Computed values

r2SCAN+rVV10 predicts that CH2N4 in P1 has a mean Bader basin volume (C) of 8.1 Å³, a mean Bader basin volume (H) of 3.5 Å³ and a mean Bader basin volume (N) of 13.7 Å³.

r²SCAN predicts that ScAm2NbO6 in P2_1/c has a largest spin moment within a sphere of 5.99 μB and a best other order less best altermagnet of -21 meV per magnetic atom.

r²SCAN gives GdIrH6 in R-3m a formation energy of -0.53 eV/atom.

r2SCAN+rVV10 predicts that Ba8Rh2N in C2/m has a site moments (Rh) of -0.05 μB.

r²SCAN gives TaNbB in Cmcm a states at Fermi level with spin-orbit coupling of 0.51 per eV per atom and a cohesive energy with spin-orbit coupling of 7.26 eV/atom.

r2SCAN shifted to the HSE06 gap+SOC predicts that RbTlH2Cl4 in I422 has an onset of direct absorption at 1 per μm of 4.55 eV, a computed onset above band gap of 0.08 eV, an onset of direct absorption at 10 per μm of 5.06 eV, a direct absorption at 589 nm of 0.00 per μm and an efficiency of an ideal solar cell 0.5 μm thick by direct absorption of 0.0 %.

r²SCAN predicts that VMnCo2 in P4/mmm (remark: elastically unstable) has an elastic constant (C11) of 176 GPa, an elastic constant (C12) of 183 GPa, an elastic constant (C13) of 125 GPa, an elastic constant (C33) of 215 GPa, an elastic constant (C44) of 110 GPa and an elastic constant (C66) of 143 GPa.

r²SCAN predicts that Ti2CAs in P6_3/mmc has a plasma frequency of 4.17 eV, a rms Fermi velocity of 3.70 ×10⁵ m/s, a resistivity times mean free path of 11.2 ×10⁻¹⁶ Ω m², a lowest plasma frequency of 3.72 eV, a highest plasma frequency of 4.95 eV and a resistivity times mean free path along best axis of 7.43 ×10⁻¹⁶ Ω m².